Computed values

At the r2SCAN level, an O atom (bonded to 1 In and 3 Ga; 3.21 Å from the defect) at an O vacancy holding one H (charge +1; as H on metal; the missing O was bonded to 1 In and 2 Ga; nearest metals Ga at 1.8 Å, Ga at 2.2 Å, In at 2.5 Å, Ga at 2.8 Å and In at 3.6 Å) in a-In-Ga-O (cation ratio In:Ga = 1:1) (remark: not checked against measurements; a learned potential made the glass; without the cell's charged background, about 0.2 eV higher per unit of positive charge; with the core hole its sign may differ) shows an initial-state O 1s binding-energy shift (relative to its element's mean in the defect-free film) of -0.04 eV and an initial-state O 1s binding-energy shift (relative to the same atom without the defect) of -0.01 eV.
According to r2SCAN, an O atom (bonded to 3 In and 1 Ga; 3.35 Å from the defect) at an O vacancy (charge 0; the missing O was bonded to 2 In and 1 Zn; nearest metals In at 1.7 Å, Zn at 1.8 Å, In at 1.9 Å, In at 3.3 Å and Zn at 3.3 Å) in amorphous In-Ga-Zn-O (In:Ga:Zn = 3:1:1) (remark: not checked against measurements; a learned potential made the glass; it may ionize in a larger cell; includes a lasting rearrangement of the glass; with the core hole its sign may differ) has an initial-state O 1s binding-energy shift (relative to its element's mean in the defect-free film) of -0.11 eV and an initial-state O 1s binding-energy shift (relative to the same atom without the defect) of 0.04 eV.
According to r2SCAN, an O atom (bonded to 3 Ga; 2.33 Å from the defect) at an O vacancy (charge +2; the missing O was bonded to 3 Ga; nearest metals Ga at 2.4 Å, Ga at 2.5 Å, Ga at 2.6 Å, Ga at 3.5 Å and Ga at 3.5 Å) in non-crystalline Ga₂O₃ (remark: not checked against measurements; a learned potential made the glass; includes a lasting rearrangement of the glass; without the cell's charged background, about 0.2 eV higher per unit of positive charge; with the core hole its sign may differ) has an initial-state O 1s binding-energy shift (relative to its element's mean in the defect-free film) of -0.03 eV and an initial-state O 1s binding-energy shift (relative to the same atom without the defect) of 0.10 eV.
At the r2SCAN level, an O atom (bonded to 1 In, 1 Ga and 1 Zn; 2.65 Å from the defect) at an O vacancy (charge 0; the missing O was bonded to 1 In and 2 Ga; nearest metals Ga at 1.5 Å, In at 1.7 Å, Ga at 2.5 Å, Zn at 3.3 Å and In at 3.4 Å) in low-density non-crystalline InGaZnO₄ (mass density 5.53 g/cm³) (remark: not checked against measurements; a learned potential made the glass; with the core hole its sign may differ) shows an initial-state O 1s binding-energy shift (relative to its element's mean in the defect-free film) of 0.00 eV and an initial-state O 1s binding-energy shift (relative to the same atom without the defect) of 0.14 eV.
At the r2SCAN level, an O atom (bonded to 1 In and 2 Ga; 3.63 Å from the defect) at interstitial H (charge -1; as H on metal; nearest metals Ga at 1.8 Å, Zn at 1.9 Å, In at 2.0 Å, Ga at 3.3 Å and Zn at 3.7 Å) in amorphous In-Ga-Zn-O (In:Ga:Zn = 2:2:1) (remark: not checked against measurements; a learned potential made the glass; usually not the lowest form at this charge; without the cell's charged background, about 0.2 eV higher per unit of positive charge; with the core hole its sign may differ) shows an initial-state O 1s binding-energy shift (relative to its element's mean in the defect-free film) of -0.11 eV and an initial-state O 1s binding-energy shift (relative to the same atom without the defect) of -0.37 eV.
According to r2SCAN, an O atom (bonded to 3 In and 1 Zn; 2.56 Å from the defect) at interstitial H (charge -1; as a hydroxyl; nearest metals Ga at 2.3 Å, In at 2.4 Å, In at 2.6 Å, Zn at 2.7 Å and In at 2.7 Å) in amorphous In-Ga-Zn-O (In:Ga:Zn = 4:1:1) (remark: not checked against measurements; a learned potential made the glass; metals trap two of the electrons, and in HSE06 such forms are almost never as stable as charge +1; without the cell's charged background, about 0.2 eV higher per unit of positive charge; with the core hole its sign may differ) has an initial-state O 1s binding-energy shift (relative to its element's mean in the defect-free film) of -0.36 eV and an initial-state O 1s binding-energy shift (relative to the same atom without the defect) of -0.26 eV.
At the r2SCAN level, an O atom (neighbours Zn at 1.95 Å (which has 5 O), Zn at 2.04 Å (5 O), In at 2.15 Å (5 O), In at 2.27 Å (5 O); 2.74 Å from the defect) at interstitial H (charge -1; as H on metal; nearest metals In at 1.8 Å, Zn at 2.2 Å, Zn at 2.5 Å, Zn at 3.2 Å and In at 3.3 Å) in amorphous In-Ga-Zn-O (In:Ga:Zn = 5:1:6) (remark: not checked against measurements; a learned potential made the glass; usually not the lowest form at this charge; without the cell's charged background, about 0.2 eV higher per unit of positive charge; with the core hole its sign may differ) shows an initial-state O 1s binding-energy shift (relative to its element's mean in the defect-free film) of -0.65 eV and an initial-state O 1s binding-energy shift (relative to the same atom without the defect) of -0.51 eV.
At the r2SCAN level, an O atom (bonded to 2 In and 1 Ga; 3.99 Å from the defect) at an O vacancy (charge 0; the missing O was bonded to 2 In and 2 Ga; nearest metals Ga at 1.5 Å, In at 1.9 Å, In at 2.3 Å, Ga at 2.5 Å and Ga at 3.4 Å) in a-In-Ga-O (cation ratio In:Ga = 1:2) (remark: not checked against measurements; a learned potential made the glass; with the core hole its sign may differ) shows an initial-state O 1s binding-energy shift (relative to its element's mean in the defect-free film) of -0.31 eV and an initial-state O 1s binding-energy shift (relative to the same atom without the defect) of -0.13 eV.
At the r2SCAN level, an O atom (of a hydroxyl; neighbours Ga at 2.02 Å (which has 5 O), Ga at 2.02 Å (5 O), Zn at 2.29 Å (5 O); H at 0.971 Å; 0.97 Å from the defect) at interstitial H (charge -1; as a hydroxyl; nearest metals Ga at 2.5 Å, Ga at 2.6 Å, Zn at 2.7 Å, Zn at 2.7 Å and Zn at 3.0 Å) in amorphous In-Ga-Zn oxide (In:Ga:Zn = 2:1:2) (remark: not checked against measurements; a learned potential made the glass; it may ionize in a larger cell; metals trap two of the electrons, and in HSE06 such forms are almost never as stable as charge +1; includes a lasting rearrangement of the glass; without the cell's charged background, about 0.2 eV higher per unit of positive charge; with the core hole its sign may differ) shows an initial-state O 1s binding-energy shift (relative to its element's mean in the defect-free film) of 0.49 eV and an initial-state O 1s binding-energy shift (relative to the same atom without the defect) of 0.80 eV.
At the r2SCAN level, interstitial H (charge -1) in amorphous In-Ga-Zn-O (In:Ga:Zn = 1:2:1) (remark: not checked against measurements; a learned potential made the glass; without the cell's charged background, about 0.2 eV higher per unit of positive charge; with the core hole its sign may differ; most sites include a lasting rearrangement of the glass; most sites probably have a lower form) shows an initial-state O 1s binding-energy shift (averaged over the O within 4 Å of the defect, relative to the same atoms without it, mean over 15 sites) of -0.06 eV, an initial-state O 1s binding-energy shift (averaged over the O within 4 Å of the defect, relative to the same atoms without it, lowest of 15 sites) of -0.23 eV and an initial-state O 1s binding-energy shift (averaged over the O within 4 Å of the defect, relative to the same atoms without it, highest of 15 sites) of 0.20 eV.
At the r2SCAN level, an O atom (of a hydroxyl; neighbours Ga at 1.88 Å (which has 4 O), Ga at 1.99 Å (5 O); H at 0.974 Å; 0.97 Å from the defect) at an O vacancy holding two H (charge +2; as one H on metal and a hydroxyl; the missing O was bonded to 3 Ga; nearest metals Ga at 1.8 Å, Ga at 1.9 Å, Ga at 2.2 Å, Ga at 3.4 Å and Ga at 3.7 Å) in a-Ga-Zn-O (cation ratio Ga:Zn = 5:1) (remark: not checked against measurements; a learned potential made the glass; without the cell's charged background, about 0.2 eV higher per unit of positive charge; with the core hole its sign may differ) shows an initial-state O 1s binding-energy shift (relative to its element's mean in the defect-free film) of 1.05 eV and an initial-state O 1s binding-energy shift (relative to the same atom without the defect) of 1.74 eV.
At the r2SCAN level, an O atom (bonded to 1 In, 1 Ga and 1 Zn; to 1 In, 1 Ga and 2 Zn without the defect; 2.53 Å from the defect) at an O vacancy holding one H (charge +1; as H on metal; the missing O was bonded to 2 In, 1 Ga and 1 Zn; nearest metals In at 2.1 Å, In at 2.2 Å, Ga at 2.2 Å, Zn at 2.6 Å and Zn at 3.6 Å) in amorphous In-Ga-Zn-O (In:Ga:Zn = 1:3:2) (remark: not checked against measurements; a learned potential made the glass; without the cell's charged background, about 0.2 eV higher per unit of positive charge; with the core hole its sign may differ) shows an initial-state O 1s binding-energy shift (relative to its element's mean in the defect-free film) of -0.14 eV and an initial-state O 1s binding-energy shift (relative to the same atom without the defect) of 0.39 eV.
At the r2SCAN level, an O atom (bonded to 3 Ga; 3.19 Å from the defect) at interstitial H (charge -1; as H on metal; nearest metals Ga at 1.6 Å, Zn at 1.9 Å, Ga at 2.5 Å, Zn at 3.2 Å and Zn at 3.5 Å) in amorphous In-Ga-Zn-O (In:Ga:Zn = 1:3:6) (remark: not checked against measurements; a learned potential made the glass; usually not the lowest form at this charge; without the cell's charged background, about 0.2 eV higher per unit of positive charge; with the core hole its sign may differ) shows an initial-state O 1s binding-energy shift (relative to its element's mean in the defect-free film) of -0.29 eV and an initial-state O 1s binding-energy shift (relative to the same atom without the defect) of -0.06 eV.
At the r2SCAN level, an O atom (bonded to 4 In; 3.12 Å from the defect) at an O vacancy (charge 0; the missing O was bonded to 4 In; nearest metals In at 2.0 Å, In at 2.1 Å, In at 2.3 Å, In at 2.4 Å and In at 3.5 Å) in a-In-Zn-O (cation ratio In:Zn = 5:1) (remark: not checked against measurements; a learned potential made the glass; it may ionize in a larger cell; with the core hole its sign may differ) shows an initial-state O 1s binding-energy shift (relative to its element's mean in the defect-free film) of 0.24 eV and an initial-state O 1s binding-energy shift (relative to the same atom without the defect) of 0.05 eV.
According to r2SCAN, an O atom (bonded to 2 In, 1 Ga and 1 Zn; 2.86 Å from the defect) at an O vacancy holding two H (charge +2; as one H on metal and a hydroxyl; the missing O was bonded to 1 In, 1 Ga and 2 Zn; nearest metals Ga at 1.8 Å, Zn at 2.1 Å, In at 2.5 Å, Zn at 2.9 Å and Zn at 3.5 Å) in amorphous In-Ga-Zn-O (In:Ga:Zn = 4:2:3) (remark: not checked against measurements; a learned potential made the glass; without the cell's charged background, about 0.2 eV higher per unit of positive charge; with the core hole its sign may differ) has an initial-state O 1s binding-energy shift (relative to its element's mean in the defect-free film) of 0.34 eV and an initial-state O 1s binding-energy shift (relative to the same atom without the defect) of 0.15 eV.
According to r2SCAN, an O atom (bonded to 2 In and 2 Zn; 3.78 Å from the defect) at an O vacancy (charge 0; the missing O was bonded to 1 In and 3 Zn; nearest metals In at 1.7 Å, Zn at 1.8 Å, Zn at 1.9 Å, Zn at 2.3 Å and Zn at 3.4 Å) in a-In-Zn-O (cation ratio In:Zn = 1:3) (remark: not checked against measurements; a learned potential made the glass; with the core hole its sign may differ) has an initial-state O 1s binding-energy shift (relative to its element's mean in the defect-free film) of -0.11 eV and an initial-state O 1s binding-energy shift (relative to the same atom without the defect) of -0.08 eV.